MoCo5 (P-62m, No. 189)
functional: EAM (force field)
average volume per atom: 12 Å3/atom

Sr2Au3Ga (Pmm2, No. 25), substitutional Si on the Ga site, substitution level 1/4
functional: r2SCAN+SOC
DOS within ~0.4 eV of EF: 0.473 states/eV per atom

Mg2Ir3Zn6, (100)-oriented slab, thickness: approx. 9 Å, indexing: ordered cell, substitution: Ca for outermost Mg
functional: BEEF-vdW
vacuum work function: 3.4 eV

SrCuGe (P6_3/mmc, No. 194)
functional: r2SCAN+SOC
remark: doubtful: it includes the strain energy of another functional's geometry
ΔHf: -0.5 eV atom⁻¹

Bi2Te3, substitutional As on the Te site (site 2 of 3) in a sheet, substitution level 1/18
functional: PBEsol
vacuum work function: 5.2 eV

BaSrMgZnN (Pmmm, No. 47)
functional: LDA
DOS within ~0.4 eV of EF: 0.647 states/eV per atom

Ta3Mo4Cr (P4/mmm, No. 123)
functional: PBEsol
average volume per atom: 16 Å3/atom

DyIr2Si2 (I4/mmm, No. 139), (100) face, thickness t = 8.1 Å
functional: PBEsol
total magnetic moment per atom: 0.9 μB/atom

In5P4Sb (Cm)
functional: r2SCAN
ΔHf: -0.3 eV atom⁻¹

NbMnIrAl (F-43m, No. 216), (110) face, thickness t = 4.3 Å
functional: HISS
remark: doubtful
vacuum work function: 4.4 eV

Ti2MoP2 (P4/mbm, No. 127)
functional: r2SCAN
incompressibility: 180 GPa

PdAu7 (Fm-3m, No. 225), substitutional Ni on the Pd site, substitution level 1/4
functional: r2SCAN
DOS within ~0.4 eV of EF: 0.328 states/eV per atom

Hf2WTiO8 (Imm2, No. 44)
functional: BLYP
remark: doubtful: it includes the strain energy of another functional's geometry
ΔHf: -3.1 eV atom⁻¹

Cs2InBr5 (I4mm, No. 107)
functional: PBEsol
Debye temperature ΘD from the average sound velocity: 91.08 K

TiO2-II (Pbcn), Mn substituting for Ti, 1 in 8
functional: LDA
remark: doubtful: it includes the strain energy of another functional's geometry
substitution energy E_sub: 4.3 eV

Ba3RuO5 (Immm, No. 71)
functional: PBEsol
ΔHf: -2.3 eV atom⁻¹

CsKTl2Se4 (I422, No. 97)
functional: WC
average volume per atom: 31 Å3/atom

MgNbOsGa (F-43m, No. 216), neutral Nb-on-Mg antisite defect, cell size N_atoms = 32
functional: r2SCAN+rVV10
remark: doubtful: the moment doesn't fit the electron count, so bands are partly filled on this k-mesh
M_tot per cell: 1.668 μB
maximum spin magnetic moment on a single atom: 0.685 μB

Cu2NiAsS4 (I-42m, No. 121), (100) face, thickness t = 5.2 Å
functional: vdW-DF-C09
vacuum work function: 5.1 eV

Sc2CrH6 (Fm-3m, No. 225), (111) face, thickness t = 7.5 Å
functional: HSE06
calculated smallest direct gap: 1.688 eV

AlP (P42/mnm)
functional: HSE06
a: 6.646 Å
lattice parameter c: 3.894 Å
mass density: 2.238 g/cm^3
⟨dNN⟩: 2.355 Å
shortest interatomic distance: 2.355 Å
measured: AlP (zincblende, F-43m): density 2.42 g/cm³ (298 K)

CaMgBi (I4/mmm, No. 139)
functional: r2SCAN
DOS within ~0.2 eV of EF: 0.196 states/eV per atom

In2Sb4Te9 (Cm, No. 8), isolated sheet, layer count 1
functional: r2SCAN+D3(BJ)
orientationally averaged effective hole mass (harmonic average): 0.310 m_e

InSnBi (F-43m, No. 216), (110) face, thickness t = 12.9 Å
functional: SG4
calculated band gap: 0.0 eV